Calculated properties

Compound, Space group, Method, Result
K2PtC2O6, #12, HSE06, calculated minimum direct band gap 3.20 eV; calculated energy gap including spin-orbit interaction 3.22 eV; calculated lowest direct energy gap with spin–orbit effects 3.25 eV
WVMg2O6, #1, HSE06, calculated minimum direct band gap 1.27 eV